{"compound": "polar orthorhombic (Pca21) Hf0.5Zr0.5O2 with uncompensated vacancies on 1.56% of the O sites", "system": "(111) film at +2% biaxial strain, one quasi-random Hf16Zr16O63 cell, uniform polarization reversal with the polar and spacer layers swapping roles", "method": "HSE06 on r2SCAN+rVV10 geometries", "remark": "not checked against measurements; may be too low, as this method's own top may lie elsewhere; another path to the same state is lower", "polarization reversal barrier [meV per formula unit]": 43.6}
{"compound": "Ge(100)-(2×1) with every dimer capped by one OH and one H, the OH groups aligned on one side of the row", "system": "N atom (in C11H24HfN3; bonded to H, 2 C and Hf; donating an H bond to O) of reacted HfCp(NMe2)3 (turned into C11H24HfN3 (with H from the slab, on O)), surface coverage 0.78 nm⁻²", "method": "r2SCAN ΔSCF on r2SCAN+rVV10 geometries", "remark": "not checked against measurements; other products may be lower", "nitrogen 1s core-electron binding-energy shift relative to N bonded to 2 C and Hf in gaseous HfCp(NMe2)3, averaged over 3 such atoms [eV]": 1.38, "initial-state N 1s binding energy shift vs. N bonded to 2 C and Hf in gas-phase HfCp(NMe2)3, mean of 3 such atoms [eV]": 1.92, "final-state (screening) part of the N 1s shift relative to N bonded to 2 C and Hf in gaseous HfCp(NMe2)3, a mean over 3 such atoms [eV]": -0.54}